Q: What does PBEsol+D3(BJ) give for Cs3RbAu2P2 (Pm)?
A: The theoretical VBM–CBM gap is 0.74 eV.

Task: estimate the HISS result for a neutral Mn antisite on the S site ($\mathrm{Mn_{S}}$) in BaMnS$_2$O$_8$ (R$\bar{3}$, rhombohedral) (36-atom host supercell).
Answer: theoretical largest spacing between adjacent energy levels near the Fermi level 2.775 eV, theoretical occupied-unoccupied gap 0.877 eV, total spin moment per cell 16 Bohr magnetons and largest single-site spin moment (m$_{max}$) 4.369 Bohr magnetons